* Sc$_{2}$NiSn intermetallic (P2$_{1}$/m, No. 11): r²SCAN color coordinate L* 75, CIE a* 2, b* (CIELAB color) 3, metric chroma C*$_{ab}$ 3
* Ti5Ru4Ir (P4/mmm): r²SCAN color coordinate L* 81, CIE a* 1, b* (CIELAB color) -3, metric chroma C*$_{ab}$ 3
* scandium nickel copper carbide (Sc$_{2}$NiCuC) (P4/mmm, No. 123): r²SCAN color coordinate L* 75, CIE a* -4, b* (CIELAB color) 7, metric chroma C*$_{ab}$ 8
* Ti2FeRh (P4/mmm): r²SCAN color coordinate L* 76, CIE a* 2, b* (CIELAB color) 2, metric chroma C*$_{ab}$ 3
* gold indium antimonide (Au$_{5}$In$_{2}$Sb$_{2}$) (P-1, No. 2): r²SCAN color coordinate L* 92, CIE a* 1, b* (CIELAB color) 2, metric chroma C*$_{ab}$ 2
* iridium aluminum silicide (IrAlSi) (Amm2, No. 38): r²SCAN color coordinate L* 72, CIE a* 1, b* (CIELAB color) 2, metric chroma C*$_{ab}$ 3
* ScPdAg2 (Pmmn): r²SCAN color coordinate L* 73, CIE a* 1, b* (CIELAB color) -2, metric chroma C*$_{ab}$ 3
* TiAu$_{4}$In intermetallic (Pmmm, No. 47): r²SCAN color coordinate L* 79, CIE a* 4, b* (CIELAB color) -3, metric chroma C*$_{ab}$ 5
* NS$_{3}$Sc$_{8}$Se$_{4}$ (R-3m, No. 166): r²SCAN color coordinate L* 65, CIE a* 10, b* (CIELAB color) 19, metric chroma C*$_{ab}$ 22
* copper vanadium oxide (Cu$_{3}$V$_{4}$O$_{12}$) (Im-3, No. 204): r²SCAN+U color coordinate L* 66, CIE a* 0.00, b* (CIELAB color) 0.00, metric chroma C*$_{ab}$ 0.00
* SrMg$_{2}$RhZn intermetallic (P4/mmm, No. 123): r²SCAN color coordinate L* 70, CIE a* -5, b* (CIELAB color) 2, metric chroma C*$_{ab}$ 5
* yttrium aluminum carbide (YAlC) (Cmcm, No. 63): r²SCAN+rVV10 color coordinate L* 70, CIE a* 1, b* (CIELAB color) 0.00, metric chroma C*$_{ab}$ 1
* Pd$_{7}$InGa$_{2}$ intermetallic (I4/mmm, No. 139): r²SCAN color coordinate L* 82, CIE a* -1, b* (CIELAB color) 6, metric chroma C*$_{ab}$ 6
* Ru$_{2}$RhAl$_{3}$ intermetallic (P4/mmm, No. 123): r²SCAN color coordinate L* 67, CIE a* 3, b* (CIELAB color) -3, metric chroma C*$_{ab}$ 4
* Ba$_{2}$Pd$_{3}$AgIn$_{4}$ intermetallic (P-4m2, No. 115): r²SCAN color coordinate L* 86, CIE a* -6, b* (CIELAB color) 19, metric chroma C*$_{ab}$ 20
* Ta$_{6}$PtIn intermetallic (Pm-3, No. 200): r²SCAN color coordinate L* 83, CIE a* -2, b* (CIELAB color) 5, metric chroma C*$_{ab}$ 6
* strontium silver tin germanide (Sr$_{2}$Ag$_{4}$SnGe$_{3}$) (P-4m2, No. 115): r²SCAN color coordinate L* 74, CIE a* 12, b* (CIELAB color) 16, metric chroma C*$_{ab}$ 20
* Pd4Pt3In (C2/m): r²SCAN color coordinate L* 85, CIE a* 1, b* (CIELAB color) 4, metric chroma C*$_{ab}$ 4
* strontium rhodium antimonide (Sr$_{2}$Rh$_{2}$Sb) (C2/c, No. 15): r²SCAN color coordinate L* 76, CIE a* 2, b* (CIELAB color) 4, metric chroma C*$_{ab}$ 5
* iron ruthenium iridium silicide (FeRuIrSi) (F-43m, No. 216): r²SCAN color coordinate L* 78, CIE a* -2, b* (CIELAB color) 0.00, metric chroma C*$_{ab}$ 2
* yttrium copper germanide (YCuGe$_{3}$) (P2/m, No. 10): r²SCAN color coordinate L* 81, CIE a* 1, b* (CIELAB color) 1, metric chroma C*$_{ab}$ 2
* HfIrPdIn intermetallic (F-43m, No. 216): r²SCAN color coordinate L* 69, CIE a* -5, b* (CIELAB color) 0.00, metric chroma C*$_{ab}$ 6
* Sc$_{3}$TiPt$_{12}$ intermetallic (P4/mmm, No. 123): r²SCAN color coordinate L* 82, CIE a* -2, b* (CIELAB color) -1, metric chroma C*$_{ab}$ 2
* LaAuAl4Si2 (R-3m): r²SCAN color coordinate L* 76, CIE a* -2, b* (CIELAB color) 2, metric chroma C*$_{ab}$ 3